DFT results

GdRh2 in Fd-3m was studied in r2SCAN+D3, where its Gd spin moment equals 7.12 Bohr magnetons.